* amorphous In-Ga-Zn oxide (In:Ga:Zn = 1:4:1), hydroxyl's O at interstitial H (charge +1): r²SCAN with a full core hole (remark: such values missed their lab check; a learned potential made the glass; some sites include a lasting rearrangement of the glass) 1-standard-deviation spread in the center of gravity of the O K-edge absorption spectrum over 32 sites 0.30 eV, site-averaged O K-edge XANES centroid for O coordinated by 2 Ga (7 sites, range 528–548 eV, broadening 1 eV, aligned to the experimental ZnO peak) 539.61 eV, normalized first moment of the O K-edge XAS (528 to 548 eV, 1 eV broadening, aligned to the measured ZnO peak), averaged across the 6 sites with bonds to 1 Ga and 1 Zn 539.60 eV, normalized first moment of the O K-edge XAS (528 to 548 eV, 1 eV broadening, aligned to the measured ZnO peak), averaged across the 6 sites with bonds to 1 In and 1 Ga 539.44 eV, normalized first moment of the O K-edge XAS (528 to 548 eV, 1 eV broadening, aligned to the measured ZnO peak), averaged across the 3 sites with bonds to 1 In and 2 Ga 539.65 eV, 4-site mean of the normalised first moment M_1/M_0 of the O K-edge XAS for absorbers bonded to 1 In, 1 Ga and 1 Zn (528–548 eV integration window, 1 eV broadening, calibrated against the measured ZnO peak) 539.52 eV